compound  space group  system  theory  result
L12 ScAl₃  Pm3̄m, #221  +1.5% biaxial strain in the (001) plane  PBE  lowest optical phonon at the zone centre (negative if imaginary) 216.6 cm⁻¹
YSc2InN4  I4/mmm  +4.5% shear strain between [110] and [001]  PET-MAD-S 1.6+D3(BJ) (machine-learned potential)  lowest optical phonon at the zone centre (negative if imaginary) 160.2 cm⁻¹
hcp Zn  -  -  PBE  lowest optical phonon at the zone centre (negative if imaginary) 64.83 cm⁻¹
SrFI  P4/nmm, #129  -  PBE  lowest optical phonon at the zone centre (negative if imaginary) 47.44 cm⁻¹; mean electronic relative permittivity 3.200; long-wavelength refractive index (mean over directions) 1.789; birefringence (extraordinary less ordinary index) -0.144